Simulation summary

| formula | space group | functional | result |
|---|---|---|---|
| PrSeS | P21/c | r²SCAN | volume 24.3 Å³/atom |
| Li4CsCl5 | Cmcm | PBE | calculated band gap 5.23 eV |
| PdFeKF6 | F-43m | r2SCAN+U | volume 15.4 Å³/atom |
| Bi4LiBr5 | Cm | HSEsol | calculated least direct gap 1.08 eV; density 5.84 g/cm³; energy above competing phases 65 meV/atom |
| AuTl2AsSe4 | I-42m | r2SCAN+rVV10 | volume 26.5 Å³/atom |
| CsZn3Sn3Cl13 | P63 | r²SCAN | net magnetic moment 0.00 μB/atom |
| BeMgCl4 | I-4 | PBE | density 1.78 g/cm³; energy above competing phases 43 meV/atom; cohesive energy 3.47 eV/atom |
| MnMg2H7 | P-42m | r²SCAN | volume 7.3 Å³/atom |
| KSbO3 (potassium metaantimonate) | R-3 | r²SCAN | density 4.51 g/cm³; cohesive energy 4.16 eV/atom |
| S2O3Cl4 | P1 | rev-vdW-DF2 | net magnetic moment 0.00 μB/atom |
| WHBr2 | Cmcm | r2SCAN+U+rVV10 | largest atomic moment 1.04 μB; magnetisation 0.00 T; lead of parallel spins over the best other order -515 meV per magnetic atom |
| Rb2Mg(CO3)2 | R-3m | r2SCAN+rVV10 | bulk modulus 63 GPa |